FePtIrTe5 (#156), element: Fe / r²SCAN, contact part / Fermi contact hyperfine field at Fe 7.1 T
Ba2LaGaS5 (#62) / DFT-r2SCAN / calculated Eg^dir 3.04 eV
Ca2TcSiO6 (#14) / DFT-HSE06 / net magnetization 0.00 μB/atom
MgBe8C3N2 (#164) / the RPA on formation and cohesion (on r²SCAN's orbitals) / ACFDT-RPA formation energy -0.66 eV atom⁻¹ / cohesive energy in the random-phase approximation 4.79 eV atom⁻¹
Sc3GaO6 (Ia-3) / r²SCAN+U / density 4.38 g/cm3
Be2V(PO4)2 (#14) / r²SCAN+DMFT at 600 K, paramagnetic / largest DMFT instantaneous on-site magnetic moment (z component) 3.02 μ_B / largest long-lived local moment along one axis in paramagnetic DMFT 3.00 μ_B / DMFT band gap in the paramagnetic phase 4.9 eV
Li3BaHoO4 (#62) / DFT-r2SCAN / V/N 12.1 Å3/atom
Li6Ni2CuN3 (P-3m1) / DFT-r2SCAN / net magnetization 0.00 μB/atom
Na2HfS3 (#12) / DFT-r2SCAN / density 4.28 g/cm3 / E_hull (compound itself excluded from the hull) -182 meV/atom / atomization energy per atom 4.62 eV atom⁻¹
LiCuMg3Se4 (#111), no spin / DFT-r2SCAN / density 3.66 g/cm3 / atomization energy per atom 3.47 eV atom⁻¹
Bi2Ge2O7 (Fd-3m) / SCAN / calculated Eg^dir 3.47 eV
MgSc2GaZrN5 (#156) / DFT-r2SCAN / K0 189 GPa